Computed values

## orthorhombic Mg7Rh2Sn2 [Immm]
r2SCAN results
ε_2^inter(3 eV): 13
ε_2^inter(5 eV): 5.3

## RbLiVCl6 [P312]
r2SCAN+U+rVV10 results
valence band effective density of states N_v at 300 K: 3.4e+20 per cm³
spacing between the uppermost valence band and the next one of like spin: 0.43 eV
magnitude of the VBM offset between spin channels: 0.55 eV

## monoclinic Li4CoSiO6 [C2]
r2SCAN+U shifted to the HSE06 gap results
energy at which direct absorption first reaches 1 per micrometre: 2.87 eV
computed absorption onset energy minus bandgap: 0.09 eV
energy at which direct absorption first reaches 10 per micrometre: 3.56 eV
direct absorption coefficient at 589 nm: 0.00 per μm
ideal solar conversion efficiency of a 0.5 micron thick PV cell without phonon-assisted absorption: 5.9 %

## tetragonal Ca4Bi2Te [I-42d]
r2SCAN + spin-orbit coupling results
r2SCAN E_g w/ SOC: 1.00 eV